Computed values

Within DFT-HSE06, a neutral nitrogen interstitial defect in Y₃GeC (Cmcm) (30-atom supercell) is found to have a density of states within about 0.4 eV of the Fermi energy of 0.430 states/eV per atom.

A neutral tantalum antisite on the iridium site (next to 10 Ir and 2 Ta) in TaIr₇ (Fm3̄m) (32-atom supercell) was studied in OFR2, where its density of states within about 0.4 eV of the Fermi energy equals 0.754 states/eV per atom.

Within HSE12s, PbSnS₂ (P3m1) is found to have a density of states within about 0.4 eV of the Fermi energy of 0.015 states/eV per atom.

Within DFT-HSE06, the neutral germanium vacancy (next to 4 Sn) in Sn₂SiGe₃ (I4̄m2) (30-atom supercell) is found to have a density of states within about 0.4 eV of the Fermi energy of 0.106 states/eV per atom.

A substitutional lithium impurity at the magnesium site in CaMgAg₄ (F4̄3m) (1-in-4 replacement) was studied in r2SCAN+D3(BJ), where its density of states within about 0.4 eV of the Fermi energy equals 0.432 states/eV per atom.

A substitutional tin impurity at the indium site in Cu₂InBi₂Se₂O₄ (I4/mmm) (1-in-4 replacement) was studied in r2SCAN+rVV10, where its density of states within about 0.4 eV of the Fermi energy equals 0.209 states/eV per atom.

Within DFT-PBEsol, Nb₂VW₉ (Immm) (remark: doubtful: the average over energy may be far from the value at the Fermi level itself, and can even change the other way) is found to have a density of states within about 0.4 eV of the Fermi energy of 0.436 states/eV per atom.

Sn₂BN (P2₁/m) was studied in AM05, where its density of states within about 0.4 eV of the Fermi energy equals 0.308 states/eV per atom.

Within TM, a neutral magnesium antisite on the aluminum site in Mg₃Pd₄Al₂ (P3̄m1) (36-atom supercell) is found to have a density of states within about 0.4 eV of the Fermi energy of 0.381 states/eV per atom.

Within DFT-r2SCAN, Zr₄Ta₃Nb₄VN₄ (I4mm) is found to have a density of states within about 0.4 eV of the Fermi energy of 0.685 states/eV per atom and an energy of mixing ΔE_mix (reference states: ZrTaNbN and ZrNbVN, both in space group P4mm) of 15.50 meV/atom.

Within DFT-r2SCAN, the neutral indium vacancy in ZrPtIn (F4̄3m) (24-atom supercell) is found to have a density of states within about 0.4 eV of the Fermi energy of 1.098 states/eV per atom.

Ti5Nb3C4 (Cm) was studied in WC, where its density of states within about 0.4 eV of the Fermi energy equals 0.671 states/eV per atom.

Pd₈SbP₂ (C2/m) was studied in DFT-HSE06, where its density of states within about 0.4 eV of the Fermi energy equals 0.287 states/eV per atom.

Within DFT-PBEsol, ZrCuGa (F-43m) is found to have a density of states within about 0.4 eV of the Fermi energy of 0.207 states/eV per atom.

Ta substituting for Ni in Ni3C (R-3c) (16.7% Ta) was studied in r2SCAN+SOC (remark: doubtful: the average over energy may be far from the value at the Fermi level itself, and can even change the other way), where its density of states within about 0.4 eV of the Fermi energy equals 0.539 states/eV per atom.

The neutral nitrogen vacancy (site 1 of 3) in HfTa₅N₆ (P3̄m1) (48-atom supercell) was studied in r2SCAN+D3(BJ)-ATM, where its density of states within about 0.4 eV of the Fermi energy equals 0.309 states/eV per atom.